First-principles data

Task: estimate the r2SCAN+rVV10 result for C2H4O3Se in P-1, No. 2.
Answer: magnetic moment per atom 0.00 μB per atom

Q: What does r²SCAN give for dolomite-type BaTi(BO3)2?
A: The magnetic moment per atom is 0.00 μB per atom.

Q: What does r²SCAN give for YAsSe in Pnma, No. 62?
A: The magnetic moment per atom is 0.00 μB per atom.

Task: estimate the rev-vdW-DF2 result for RaCl2 in P4/nmm, No. 129.
Answer: magnetic moment per atom 0.00 μB per atom

Q: What does r²SCAN give for Y4O4S3 in Amm2, No. 38?
A: The magnetic moment per atom is 0.00 μB per atom.

Task: estimate the r²SCAN result for SmMnCoSi2 in I-4m2 (remark: 4f moments left out).
Answer: magnetic moment per atom 0.00 μB per atom

Q: What does r²SCAN give for Pd3Zn4 in Immm, No. 71?
A: The magnetic moment per atom is 0.00 μB per atom.

Q: What does r2SCAN+rVV10 give for Li2LaNi2 in I4/mmm?
A: The magnetic moment per atom is 0.00 μB per atom.